First-principles data

Within r2SCAN+rVV10, free-standing TiO₂ in the rutile structure (P42/mnm, (110) slab, thickness = 6 cation layers) (2 × 1 lateral supercell, no passivation, Ca_Ti ×1 and V_O ×1 per 38 Å² cell, dopants in the outermost cation plane) (remark: not checked against measurements; the k-mesh can miss a band edge) is found to have an ionisation energy at the face closer to the dopants of 6.61 eV, an ionisation energy of the far face of 7.64 eV, an electron affinity χ on the dopant side of 4.31 eV, an electron affinity χ on the far side of the film of 5.33 eV and a theoretical band-gap energy (counting any surface states) of 2.30 eV.
a slab model of the orthorhombic Pca21 HfO₂ (100) surface (free-standing, 6 cation layers) (polar axis along c, 1×2 supercell, clean surfaces, 2 Sc substituting for Hf in the outermost cation layer, 1 O vacancy, both per 51 Å² supercell) was studied in one-shot HSE06 on r2SCAN+rVV10 orbitals and geometries (remark: not checked against measurements; the k-mesh can miss a band edge), where its ionisation energy at the face closer to the dopants equals 8.02 eV, its ionisation energy of the far face equals 8.44 eV, its electron affinity χ on the dopant side equals 2.60 eV, its electron affinity χ on the far side of the film equals 3.03 eV and its theoretical band-gap energy (counting any surface states) equals 5.42 eV.
Within r2SCAN+rVV10, a slab model of the orthorhombic Pca21 ZrO₂ (001) surface (free-standing, 6 cation layers) (polar direction c, 1×2 lateral cell, positive face capped with 2 OH⁻ and negative face with 2 H⁺, 2 Lu atoms on the Zr sublattice and 1 vacant O site per 53 Å² cell, dopants confined to the outermost cation layer of the positive-polarity face) (remark: not checked against measurements; sensitive to the arrangement of H; the k-mesh can miss a band edge; 4f levels left out) is found to have an ionisation energy of the positively polarised face of 6.95 eV, an IP on the negative side of the polarization of 5.45 eV, an electron affinity (positive polarization face) of 3.19 eV, a χ (P⁻ surface) of 1.69 eV and a theoretical band-gap energy (counting any surface states) of 3.76 eV.
Within one-shot HSE06 on r2SCAN+rVV10 orbitals and geometries, a substrate-free ZrO₂ film 6 cation layers thick, cut parallel to the (1̄11) plane of the monoclinic P21/c crystal (bare, doped with 1 N for O and 1 F for O per 44 Å² cell, dopants in the middle layers) (remark: not checked against measurements; the k-mesh can miss a band edge) is found to have an ionization energy of the surface with the higher vacuum level of 7.59 eV, an IE (lower-E_vac face) of 7.48 eV, an electron affinity (EA) at the higher-vacuum-level face of 2.58 eV, an electron affinity Eea of the termination with the lower vacuum energy of 2.46 eV and a theoretical band-gap energy (counting any surface states) of 5.01 eV.
a free-standing (101) film of 6 cation layers cut from tetragonal (P42/nmc) ZrO2 (indexed on a 3.6 × 3.6 × 5.2 Å cell, bare, doped with 2 Nd for Zr and 1 O vacancy per 45 Å² cell, dopants in the second cation layer) was studied in r2SCAN+rVV10 (remark: not checked against measurements; the k-mesh can miss a band edge; 4f levels left out), where its ionisation energy at the face closer to the dopants equals 5.95 eV, its ionisation energy of the far face equals 7.16 eV, its electron affinity χ on the dopant side equals 2.05 eV, its electron affinity χ on the far side of the film equals 3.26 eV and its theoretical band-gap energy (counting any surface states) equals 3.90 eV.
free-standing α-Ga₂O₃ in the corundum structure (R3̄c, (101̄0) slab, thickness = 10 cation layers) (indices defined for lattice constants 5.0, 5.0, 13.4 Å, nothing adsorbed) was studied in r2SCAN+rVV10 (remark: the same calculation in HSE06 missed its lab check; the k-mesh can miss a band edge), where its ionization energy (IE) from the bulk VBM to the mean vacuum level of the two faces equals 7.80 eV.
Within r2SCAN+rVV10, a free-standing (101) film of 6 cation layers cut from polar orthorhombic (Pmn21) HfO2 (indexed on a 3.4 × 5.1 × 3.8 Å cell, with 2 H2O taken up on each face per 26 Å² cell, faces named by its polarization as cut) (remark: not checked against measurements; the film left that phase as it relaxed, and what it became depends on the search; sensitive to the arrangement of H; the k-mesh can miss a band edge) is found to have an ionisation energy of the positively polarised face of 7.10 eV, an IP on the negative side of the polarization of 7.01 eV, an electron affinity (positive polarization face) of 2.19 eV, a χ (P⁻ surface) of 2.09 eV and a theoretical band-gap energy (counting any surface states) of 4.91 eV.
a t-Hf₀.₅Zr₀.₅O₂ (100) slab in vacuum (P42/nmc, 12 cation layers) (3.6 x 3.6 x 5.2 Å reference cell for hkl, interleaved Hf and Zr planes, uncovered surfaces) was studied in one-shot HSE06 on r2SCAN+rVV10 orbitals and geometries (remark: not checked against measurements; the k-mesh can miss a band edge), where its ionisation energy (mean of both faces) equals 6.65 eV, its EA (average of both surfaces) equals 1.48 eV and its theoretical band-gap energy (counting any surface states) equals 5.17 eV.
free-standing GeO₂ in the rutile structure (P42/mnm, (101) slab, thickness = 6 cation layers) (5 adsorbed HF per face in a 2×1 cell (46 Å²)) was studied in one-shot HSE06 on r2SCAN+rVV10 orbitals and geometries (remark: this method missed its lab check; some molecules are loosely bound and turn easily; sensitive to the arrangement of H; the k-mesh can miss a band edge), where its ionisation energy from the bulk band edge (face with the higher vacuum level) equals 9.02 eV and its IE from the bulk valence band edge (lower-E_vac face) equals 8.50 eV.
a slab model of the orthorhombic Pca21 ZrO₂ (010) surface (free-standing, 6 cation layers) (polar axis along c, 2×1 supercell, clean surfaces, 2 La substituting for Zr in the outermost cation layer, 1 O vacancy, both per 54 Å² supercell) was studied in one-shot HSE06 on r2SCAN+rVV10 orbitals and geometries (remark: not checked against measurements; includes a lasting rearrangement of the host; the k-mesh can miss a band edge), where its ionisation energy at the face closer to the dopants equals 6.72 eV, its ionisation energy of the far face equals 8.77 eV, its electron affinity χ on the dopant side equals 1.42 eV, its electron affinity χ on the far side of the film equals 3.47 eV and its theoretical band-gap energy (counting any surface states) equals 5.29 eV.
Within r2SCAN+rVV10, a free-standing wurtzite (P6_3mc) GaN(112̄0) slab with 10 cation layers (3 H₂O adsorbed on each surface per 29 Å² cell) (remark: not checked against measurements; sensitive to the arrangement of H; the k-mesh can miss a band edge) is found to have an ionisation energy (mean of both faces) of 5.75 eV and an EA (average of both surfaces) of 3.12 eV.
Within one-shot HSE06 on r2SCAN+rVV10 orbitals and geometries, a freestanding (100) film of cubic-phase CeO₂ (fluorite, space group Fm-3m) with a thickness of 6 cation layers (under +2% biaxial strain, clean surfaces) (remark: not checked against measurements; the k-mesh can miss a band edge) is found to have an ionisation energy (mean of both faces) of 7.66 eV.